| Formula | System | Theory | Remark | Result |
|---|---|---|---|---|
| freestanding (001)-oriented Hf<sub>0.5</sub>Zr<sub>0.5</sub>O<sub>2</sub> thin film 6 cation layers thick, cut from the ferroelectric orthorhombic Pca2_1 phase | [001] polar axis, layer-by-layer Hf/Zr ordering, H<sub>2</sub>O adsorption on both faces (1 per face per 26 Å²), faces assigned by as-cut polarity | r2SCAN on r2SCAN+rVV10 geometries | not checked against measurements; the film left that phase as it relaxed, and what it became depends on the search | excess energy per surface area (mean of both faces, relative to the crystal and free H2O at 0 K) 0.447 J/m²; energy relative to the bulk monoclinic (P21/c) phase and free H2O at 0 K 178.4 meV per cation |
| freestanding (011)-oriented HfO<sub>2</sub> thin film 8 cation layers thick, cut from the ferroelectric orthorhombic Pca2_1 phase | bare slab, polar direction along c | r2SCAN+rVV10 | not checked against measurements; includes the effect of the field from its faces' net charge; it may have no barrier to the lower form; only metastable | excess energy per surface area (mean of both faces, relative to the crystal) 2.156 J/m²; energy relative to the bulk monoclinic (P21/c) phase 669.5 meV per cation; energy above the lowest structure found for this film 104 meV per cation |
| freestanding ZrO<sub>2</sub> membrane with (112) faces and 8 cation layers, derived from the tetragonal P42/nmc polymorph | Miller indices based on a 3.6 × 3.6 × 5.2 Å unit cell, relaxed in-plane lattice constants, areas taken before relaxation, unpassivated | r2SCAN+rVV10 | not checked against measurements; the film left that phase as it relaxed, and what it became depends on the search | excess energy per surface area (mean of both faces, relative to the crystal) 1.318 J/m²; energy relative to the bulk monoclinic (P21/c) phase 441.1 meV per cation |
| isolated GaN(0001) slab of 6 cation planes built from the P6_3mc wurtzite phase | 2×2 surface unit cell, area 35 Å², 4 F⁻ added to the positively charged face and an equal number of H⁺ to the negatively charged face | r2SCAN+rVV10 | not checked against measurements; the relaxation didn't fully converge; unsure, as the film's gap is nearly or fully closed in r2SCAN+rVV10; includes the effect of the field from its faces' net charge | excess energy per surface area (mean of both faces, relative to the crystal and free HF at 0 K) 0.309 J/m²; energy relative to the bulk wurtzite (P63mc) phase and free HF at 0 K 56.4 meV per cation; energy change from the bare film (per pair of charges put on the faces, taking up HF, negative if favorable) -3.506 eV |